[GGA-PBE] Pb2HfTiO6 in Pmm2, No. 25, biaxial ε∥ = +1.2%, (100) plane: lattice constant a = 4.027 Å, lattice constant b = 8.112 Å, c-axis length = 4.348 Å, ρ = 8.613 g/cc, ⟨dNN⟩ = 2.054 Å, minimum first-shell distance around O = 1.752 Å
[GGA-PBE] ordered Ga0.6Al0.4Sb in R3m, No. 160, +3% uniaxial deformation along [11-20]: lattice constant a = 4.406 Å, c-axis length = 53.57 Å, ρ = 4.734 g/cc, ⟨dNN⟩ = 2.695 Å, minimum first-shell distance around Ga = 2.690 Å, maximum first-shell Ga–neighbour separation r_max = 2.724 Å